Calculated properties

Si(100)-(2×1), with one H on each dimer atom, after replacing 6.8 H per nm² by Br, removal of one surface atom as SiBr4(g), 1.18 nm² cell | r2SCAN+rVV10 (remark: not checked against measurements; an upper bound) | E_removal (easiest site found, any ligands from the surface): 6.25 eV
amorphous Al2O3 surface at a coverage of 7.2 F atoms per nm², C atom (in CH3; bonded to 3 H, and to Al of the surface) of reacted GaMe3 (split into C2H6Ga (on F) and CH3 (on Al)), surface coverage 0.90 nm⁻² | HSE06 ΔSCF on r2SCAN+rVV10 geometries (remark: not checked against measurements; one small patch, and a learned potential made the glass; the surface is metastable, as it has a lower form; other products may be lower) | ΔBE(C 1s) vs. C bonded to 3 H and Ga in GaMe3(g): 0.29 eV
gas-phase dissociative electron attachment e⁻ + MeCH=NH → CH2CHNH + H⁻, parent molecule: ethanimine | ωB97M-V//ωB97X-D3(BJ) (remark: not checked against measurements) | 0 K thermochemical limit for the reaction: 3.13 eV
amorphous In-Ga-O with In:Ga = 1:5, O atom (bonded to 3 Ga; 2.54 Å from the defect) at an O vacancy holding one H (charge +1; as H on metal; the missing O was bonded to 3 Ga; nearest metals Ga at 1.8 Å, Ga at 1.8 Å, Ga at 2.2 Å, Ga at 3.5 Å and Ga at 3.9 Å) | DFT-r2SCAN (remark: such values missed their lab check; a learned potential made the glass) | ¹⁷O quadrupole coupling C_Q (eQV_zz/h): 6.06 MHz | asymmetry η_Q of the quadrupole coupling tensor: 0.15